First-principles data

monoclinic Li₂H₆S₃O (space group Cm, no. 8) was studied in RPA@r2SCAN (remark: doubtful: the cell and its end members may not have kept one structure), where its mixing enthalpy with respect to C2/m LiH₃O₂ and C2/m LiH₃S₂ equals 59.46 meV per atom.